Simulation summary

Within r2SCAN, LaCrOS2 [Pnma] is found to have a m*_DOS (electrons) of 1.9 mₑ, an effective density of states for electrons at T = 300 K of 6.5e+19 cm⁻³, an energy separation to the next conduction band of the same spin of 0.00 eV, an exchange splitting between the conduction band minima of the two spin channels of 0.09 eV, an effective mass of holes of 1.1 mₑ and a hole DOS effective mass of 1.5 mₑ. FH5NO3P [P-1] was studied in r²SCAN+rVV10, where its m*_DOS (electrons) equals 0.52 mₑ, its effective density of states for electrons at T = 300 K equals 9.4e+18 cm⁻³, its energy distance from the lowest conduction band to the next equals 2.38 eV, its effective mass of holes equals 16 mₑ, its hole DOS effective mass equals 15 mₑ and its effective density of states at the valence band edge at 300 K equals 1.5e+21 cm⁻³. K2O3Pd [P63/mcm] was studied in r2SCAN, where its m*_DOS (electrons) equals 17 mₑ, its effective density of states for electrons at T = 300 K equals 1.8e+21 cm⁻³, its energy distance from the lowest conduction band to the next equals 0.00 eV, its effective mass of holes equals 3.4 mₑ, its hole DOS effective mass equals 8.2 mₑ and its effective density of states at the valence band edge at 300 K equals 5.9e+20 cm⁻³. Within r2SCAN, EuO9Si3Sn [P-6c2] is found to have a m*_DOS (electrons) of 0.43 mₑ, an effective density of states for electrons at T = 300 K of 7e+18 cm⁻³, an energy separation to the next conduction band of the same spin of 1.50 eV, an exchange splitting between the conduction band minima of the two spin channels of 0.11 eV, a hole DOS effective mass of 34 mₑ and an effective density of states at the valence band edge at 300 K of 4.9e+21 cm⁻³. Within r²SCAN+rVV10, Rb2SnTe3 [P-1] is found to have a m*_DOS (electrons) of 2.1 mₑ, an effective density of states for electrons at T = 300 K of 7.8e+19 cm⁻³, an energy distance from the lowest conduction band to the next of 0.47 eV, an effective mass of holes of 1.3 mₑ, a hole DOS effective mass of 3.3 mₑ and an effective density of states at the valence band edge at 300 K of 1.5e+20 cm⁻³. Ac2Br2Ge [R-3m] was studied in r²SCAN+rVV10, where its m*_DOS (electrons) equals 1.5 mₑ, its effective density of states for electrons at T = 300 K equals 4.5e+19 cm⁻³, its energy distance from the lowest conduction band to the next equals 1.85 eV, its effective mass of holes equals 1.1 mₑ, its hole DOS effective mass equals 7.0 mₑ and its effective density of states at the valence band edge at 300 K equals 4.6e+20 cm⁻³. Na2RaP2 [I4/mmm] was studied in r²SCAN+rVV10, where its m*_DOS (electrons) equals 0.72 mₑ, its effective density of states for electrons at T = 300 K equals 1.5e+19 cm⁻³, its energy distance from the lowest conduction band to the next equals 0.33 eV, its effective mass of holes equals 0.63 mₑ, its hole DOS effective mass equals 2.4 mₑ and its effective density of states at the valence band edge at 300 K equals 9e+19 cm⁻³. Within r2SCAN, INaO6Sr2 [P21/c] is found to have a m*_DOS (electrons) of 0.64 mₑ, an effective density of states for electrons at T = 300 K of 1.3e+19 cm⁻³, an energy distance from the lowest conduction band to the next of 0.87 eV, an effective mass of holes of 10 mₑ, a hole DOS effective mass of 14 mₑ and an effective density of states at the valence band edge at 300 K of 1.3e+21 cm⁻³. Within r²SCAN+rVV10, Br5Cs2OTc [I4mm] is found to have a m*_DOS (electrons) of 10 mₑ, an effective density of states for electrons at T = 300 K of 8.1e+20 cm⁻³, an energy distance from the lowest conduction band to the next of 0.00 eV, an effective mass of holes of 2.8 mₑ, a hole DOS effective mass of 5.9 mₑ and an effective density of states at the valence band edge at 300 K of 3.6e+20 cm⁻³. Pr4CuO7 [C2/m] was studied in r2SCAN, where its m*_DOS (electrons) equals 5.3 mₑ, its effective density of states for electrons at T = 300 K equals 3.1e+20 cm⁻³, its energy separation to the next conduction band of the same spin equals 1.86 eV, its effective mass of holes equals 0.79 mₑ, its hole DOS effective mass equals 3.0 mₑ and its effective density of states at the valence band edge at 300 K equals 1.3e+20 cm⁻³. KNaO2Tl2 [Cm] was studied in r2SCAN, where its m*_DOS (electrons) equals 0.69 mₑ, its effective density of states for electrons at T = 300 K equals 1.4e+19 cm⁻³, its energy distance from the lowest conduction band to the next equals 1.48 eV, its effective mass of holes equals 1.6 mₑ, its hole DOS effective mass equals 2.6 mₑ and its effective density of states at the valence band edge at 300 K equals 1.1e+20 cm⁻³. Within r2SCAN, Ag5Ba2BiS6 [C2/m] is found to have a m*_DOS (electrons) of 1.8 mₑ, an effective density of states for electrons at T = 300 K of 6.1e+19 cm⁻³, an energy distance from the lowest conduction band to the next of 0.20 eV, an effective mass of holes of 1.7 mₑ, a hole DOS effective mass of 1.9 mₑ and an effective density of states at the valence band edge at 300 K of 6.6e+19 cm⁻³. Cl4CsNiRb [P21/m] was studied in r²SCAN+U+rVV10, where its m*_DOS (electrons) equals 24 mₑ, its effective density of states for electrons at T = 300 K equals 2.9e+21 cm⁻³, its energy separation to the next conduction band of the same spin equals 0.00 eV, its effective mass of holes equals 6.2 mₑ, its hole DOS effective mass equals 4.9 mₑ and its effective density of states at the valence band edge at 300 K equals 2.7e+20 cm⁻³. CaSn2O5 [P-1] was studied in r2SCAN, where its m*_DOS (electrons) equals 0.34 mₑ, its effective density of states for electrons at T = 300 K equals 4.9e+18 cm⁻³, its energy distance from the lowest conduction band to the next equals 2.64 eV, its effective mass of holes equals 4.3 mₑ, its hole DOS effective mass equals 7.6 mₑ and its effective density of states at the valence band edge at 300 K equals 5.2e+20 cm⁻³. Within r2SCAN, BaMoNpO6 [P312] is found to have a m*_DOS (electrons) of 7.9 mₑ, an effective density of states for electrons at T = 300 K of 5.5e+20 cm⁻³, an energy separation to the next conduction band of the same spin of 0.01 eV, an effective mass of holes of 36 mₑ, a hole DOS effective mass of 27 mₑ and an effective density of states at the valence band edge at 300 K of 3.5e+21 cm⁻³. RbCoPuCl6 [C2] was studied in r²SCAN+U+rVV10, where its m*_DOS (electrons) equals 19 mₑ, its effective density of states for electrons at T = 300 K equals 2.1e+21 cm⁻³, its energy separation to the next conduction band of the same spin equals 0.01 eV, its exchange splitting between the conduction band minima of the two spin channels equals 1.66 eV, its hole DOS effective mass equals 24 mₑ and its effective density of states at the valence band edge at 300 K equals 2.9e+21 cm⁻³.